According to PBE0-D3(BJ), the gas-phase reaction Al(OtBu)3 + H2S → Al(OtBu)2(SH) + tBuOH has an absolute wavenumber of the transition state's imaginary normal mode of 664 1/cm, a d(S-H) of the breaking bond in the transition state of 1.509 Å, a d(Al-O) of the breaking bond in the transition state of 1.780 Å, a r‡(O···H), forming of 1.415 Å and a r‡(Al···S), forming of 2.450 Å.

According to PBE0-D3(BJ), the gas-phase reaction TaH5 + HF → TaH4F + H2 has an absolute wavenumber of the transition state's imaginary normal mode of 398 1/cm, a d(F-H) of the breaking bond in the transition state of 1.051 Å, a d(Ta-H) of the breaking bond in the transition state of 1.844 Å, a R(H-H) at the transition state, bond formation of 1.175 Å and a r‡(Ta···F), forming of 2.222 Å.